Calculated properties

Formula & System & Theory & Remark & Molecular layer thickness, taken as the vertical distance from the uncoated surface's top atom to the layer's top atom, H not counted [Å] \\
\hline
(100) face of bare copper & ordered monolayer of the phosphonic acid C4H11O3P (R-PO(OH)2 → RPO3* + H2, R = butyl), 5.26 molecules/nm², 2 per cell & rev-vdW-DF2 & this kind of calculation missed its lab check & 7.0 \\